Calculated properties

Calculations on AlCu$_{3}$In$_{2}$O$_{6}$ (C2/m) (+3% biaxial strain parallel to (010)) with PBEsol yield a lattice constant a of 15.33 Å, a lattice constant b of 3.050 Å, a lattice constant c of 6.953 Å, a density of 5.869 g/cm³, a mean distance to the nearest neighbour of 1.946 Å and a shortest distance from In to its first shell of neighbours of 2.171 Å.